| compound | symmetry | system | functional | result |
|---|---|---|---|---|
| BaMgH3F | Cmcm, #63 | - | DFT (r2SCAN) | mean Bader basin volume (Ba) 25.1 Å³; mean Bader basin volume (Mg) 5.3 Å³; mean Bader basin volume (H) 11.7 Å³; mean Bader basin volume (F) 15.1 Å³ |
| BaSrNi2As4 | Amm2, #38 | - | DFT (r2SCAN) | computed band gap 0.00 eV |
| CsAc2PtO5 | P4/mbm | - | DFT (r2SCAN) | electrons per atom (filled shells, Cs 5p) 5.8; band centre from the valence band top (filled shells, Cs 5p) -7.34 eV; electrons per atom (filled shells, Pt 5d) 7.9; band centre from the valence band top (filled shells, Pt 5d) -3.11 eV; electrons per atom (filled shells, Ac 6d) 1.1; band centre from the valence band top (filled shells, Ac 6d) -2.79 eV |
| K2Pd2US4 | C2/m, #12 | - | hybrid DFT (HSE06) | computed least direct gap 0.32 eV |
| Au2InGaTe4 | I-42m | - | r2SCAN+rVV10 | density 7.25 g/cm³ |
| Cu5Zn7In | Imm2 | - | DFT (r2SCAN) | plasma frequency 5.21 eV; rms Fermi velocity 9.36 ×10⁵ m/s; resistivity times mean free path 18.1 ×10⁻¹⁶ Ω m²; lowest plasma frequency 5.09 eV; highest plasma frequency 5.29 eV; resistivity times mean free path along best axis 17.8 ×10⁻¹⁶ Ω m² |
| Mn2CoAl3 | P4/mmm, #123 | - | DFT (r2SCAN) | bulk modulus 101 GPa |
| Rb4OICl | Cmcm, #63 | - | r2SCAN+rVV10 | energy above hull 39 meV/atom; cohesive energy 2.89 eV/atom; density 3.40 g/cm³; formation energy with spin-orbit coupling -1.607 eV/atom |
| Y2AgSi3 | Imm2, #44 | - | DFT (r2SCAN) | resistivity times mean free path along worst axis 33.6 ×10⁻¹⁶ Ω m² |
| NaPb2MnBr8 | P2/m | - | r2SCAN+U+rVV10 | field gradient Vzz (Mn) 0.96 ×10²¹ V/m²; field gradient's asymmetry (Mn) 0.33; quadrupole coupling size (Mn) 7.69 MHz; highest NQR line (Mn) 2.26 MHz |
| SrYPt2Ga2 | P-3m1 | - | DFT (r2SCAN) | field gradient Vzz (Ga) 15.2 ×10²¹ V/m²; field gradient's asymmetry (Ga) 0.00; quadrupole coupling size (Ga) 63.0 MHz; highest NQR line (Ga) 31.5 MHz |
| RbP2IO8 | C2/m, #12 | - | r2SCAN shifted to the HSE06 gap + SOC | refractive index at long wavelengths 1.90; electronic permittivity 3.61; refractive index at 589 nm 1.99; birefringence at long wavelengths 0.105; birefringence at 589 nm 0.134; Abbe number 13 |
| Y6AuZn2 | Immm | - | DFT (r2SCAN) | states at the Fermi level 0.86 per eV per atom |
| LiNdSn | P6_3mc, #186 | 119Sn Mössbauer parameters | DFT (r2SCAN) | mean isomer shift against CaSnO3 or SnO2 1.79 mm/s |
| TlCuPO4 | C2/c, #15 | - | DFT (r2SCAN) | electron density of states mass 16 m_e; effective density of conduction states at 300 K 1.6e+21 per cm³; distance to the next conduction band of its spin 0.00 eV; hole mass 3.9 m_e; hole density of states mass 7.3 m_e; effective density of valence states at 300 K 5e+20 per cm³ |
| SrYCuTeSe2 | Cmcm, #63 | - | r2SCAN+rVV10 | band centre from the valence band top (filled shells, Te 5p) -2.81 eV; electrons per atom (filled shells, Se 4p) 5.0; band centre from the valence band top (filled shells, Se 4p) -2.92 eV |